Pt_C in cubic diamond (carbon) (charge -1, spin 3/2, about Td symmetry, nucleus: C with 4 C at 1.52 to 1.55 Å, 3.94 Å from the atom with the most spin, mean of 12 alike) was studied in HSE06 hybrid DFT, where its smallest-magnitude principal value of the ¹³C hyperfine tensor equals 12.3 MHz, its intermediate-magnitude principal value of the ¹³C hyperfine tensor equals 12.3 MHz, its principal ¹³C hyperfine coupling constant of largest magnitude equals 15.8 MHz and its core-polarization contribution to the ¹³C isotropic hyperfine coupling constant equals -0.89 MHz. Within HSE06 hybrid DFT, Pd_Si in 4H-silicon carbide in P6₃mc (4H polytype, charge -1, spin 3/2, on the hexagonal site of Si, about C3v symmetry, nucleus: C with 4 Si at 1.87 to 1.89 Å, 4.77 Å from the atom with the most spin, mean of 6 alike) is found to have a smallest-magnitude principal value of the ¹³C hyperfine tensor of 3.87 MHz, an intermediate-magnitude principal value of the ¹³C hyperfine tensor of 3.93 MHz, a principal ¹³C hyperfine coupling constant of largest magnitude of 7.27 MHz and a core-polarization contribution to the ¹³C isotropic hyperfine coupling constant of -1.04 MHz.